r²SCAN predicts that orthorhombic YbPtIn₂ (Cmcm, No. 63) has a density of 11.15 g/cm³, a cohesive energy of 3.97 eV/atom and a states at Fermi level of 0.75 per eV per atom.
AFQMC on cohesion (with the RPA's size correction) gives low-cristobalite AlPO4 (C2221) a cohesive energy by AFQMC of 5.88 eV per atom and a share of the cohesive energy that comes from correlation of 32 %.
r²SCAN predicts that tetragonal AgCdF₄ (I4/mcm, No. 140) has a largest atomic moment of 0.58 μB, a magnetisation of 0.00 T and a lead of parallel spins over the best other order of -4 meV per magnetic atom.
r2SCAN+rVV10 gives rhombohedral FeVO₃ (R3c, No. 161) a volume of 9.9 Å³/atom.
r²SCAN gives trigonal Li₂PrMg₃Bi₄ (P-3m1, No. 164) (remark: 4f moments left out) a net magnetic moment of 0.00 μB/atom.
r²SCAN gives tetragonal Re₂RuAl₂ (I4/mmm, No. 139) a density of 12.59 g/cm³, an energy above competing phases of -10 meV/atom, a cohesive energy of 6.20 eV/atom and a states at Fermi level of 0.49 per eV per atom.
PBE predicts that monoclinic KFeS₂ (C2/c, No. 15) has a net magnetic moment of 1.25 μB/atom.
r²SCAN gives orthorhombic KAgO₂ (Cmcm, No. 63) a net magnetic moment of 0.00 μB/atom.